Task: estimate the DFT (r2SCAN) result for ErRh2Si2 (space group I4/mmm, #139).
Answer: Drude plasma frequency in the a direction 3.8 eV and plasma energy along the c axis 5.4 eV

Q: What does DFT (r2SCAN) give for Ba2ZrNbO6 (space group Fm-3m)?
A: The plasma energy ħω_p is 3.4 eV, the root-mean-square Fermi velocity is 0.53 ×10⁶ m/s, the spin-summed density of states at the Fermi energy is 0.23 per eV per atom, the dimensionless electron–phonon coupling (EPC) strength λ is 0.19, the transport EPC parameter is 0.22 and the energy below which phonons contribute 50% of the transport coupling constant λ_tr is 43 meV.